Simulation summary

We ran GGA-PBEsol on a neutral Fr vacancy in Fr2CuF5 [P4/mmm] (32-atom cell, from the pure elements) (remark: doubtful) and found that its E_form is 5.09 eV.